First-principles data

- (11-20) RhCoNiAl3 surface [P3m1, no. 156], 8.2 Å slab: HSE06 (remark: doubtful: it includes the strain energy of another functional's geometry) specific surface energy 1.97 J m⁻²
- (10-10) CaIr2RhAl4 surface [R-3m, no. 166], 4.9 Å slab: LDA (remark: doubtful: it includes the strain energy of another functional's geometry) specific surface energy 2.03 J m⁻²